DFT results

dissociation of adsorbed CH2CH into C2H2* and H* on Si-terminated TaSi2(10-12) by optB88-vdW//rev-vdW-DF2 (remark: the same calculation in rev-vdW-DF2 missed its lab check) -> barrier height from the adsorbed reactant to the transition state 0.63 eV
peroxide state of self-trapped holes (charge +2) in amorphous In-Zn oxide with cation ratio In:Zn = 2:1, on atoms within a few Å of an O site at the VBM, initially bonded to Zn (1.88 Å), Zn (1.90 Å) and In (2.05 Å) by r2SCAN (remark: a learned potential made the glass; not checked against measurements, and a related check on crystals missed; a single hole may be bound too weakly; one site in one model; includes a lasting rearrangement of the glass; a lower form of another sort isn't counted; the holes would rather be in the valence band) -> effective U of the defect -0.61 eV
a-In–Ga–Zn–O with cation ratio In:Ga:Zn = 4:2:3, In atom (bonded to 6 O; 3.67 Å from the defect) at interstitial H (charge +1; as a hydroxyl; nearest metals Zn at 2.3 Å, In at 2.6 Å, In at 2.6 Å, Zn at 2.6 Å and In at 3.0 Å) by r2SCAN (remark: not checked against measurements; a learned potential made the glass; the structure isn't a minimum in HSE06; includes a lasting rearrangement of the glass; without the cell's charged background, about 0.2 eV higher per unit of positive charge; with the core hole its sign may differ) -> In 1s BE shift (initial state only) vs. mean In BE of the defect-free film -0.19 eV, In 1s binding energy shift in the initial-state approximation, relative to the same atom without the defect -0.06 eV
gas-phase ligand exchange Ru(CH3)Cp(CO)2 + AlH3 → RuHCp(CO)2 + AlH2(CH3) by ωB97X-D3(BJ) -> S(TS) − S(separated reactants) at 298 K and 1 bar on the singlet spin surface -151.4 J/(mol K), zero-point energy correction to the activation enthalpy from separated reactants (singlet pathway) 4.3 kJ/mol
a-In–Ga–Zn–O with cation ratio In:Ga:Zn = 2:1:1, Ga atom (bonded to 4 O; 2.78 Å from the defect) at an O vacancy holding two H (charge 0; as two H on metals; the missing O was bonded to 1 In, 1 Ga and 1 Zn; nearest metals Zn at 1.5 Å, Ga at 2.0 Å, In at 2.2 Å, Ga at 2.8 Å and Zn at 3.7 Å) by LAK on r2SCAN geometries (remark: such values missed their lab check; a learned potential made the glass) -> ⁷¹Ga NMR quadrupolar coupling parameter C_Q -22.1 MHz
bare NiO(100) surface, reaction Ni* + WCl6(g) → [1 W in Ni's place, with 4 Cl adsorbed]* + NiCl2(g) at a top Ni atom (originally bonded to 5 O), periodic surface cell, 1.38 nm² in area by RPBE//r2SCAN+rVV10 (remark: not checked against measurements; another spin state is close in energy) -> energy of reaction for the conversion -1.98 eV
low-density amorphous structure of InGaZnO4 at 5.24 grams per cubic centimetre, 24 In atoms, melt-quench model no. 1, without defects by HSE06 on r2SCAN geometries (remark: such values missed their lab check, which had only other elements; a learned potential made the glass) -> average absolute nuclear quadrupole coupling constant C_Q of ¹¹⁵In across all sites 239 MHz, mean abs(C_Q) of ¹¹⁵In (18 sites, In–O CN = 5) 252 MHz, mean abs(C_Q) of ¹¹⁵In (4 sites, In–O CN = 6) 169 MHz
gas-phase dissociative electron attachment e⁻ + AlHMe → AlMe + H⁻ by B2GP-PLYP-D3(BJ)//ωB97X-D3(BJ) (remark: not checked against measurements) -> thermodynamic energy threshold E_thr at 0 K 1.43 eV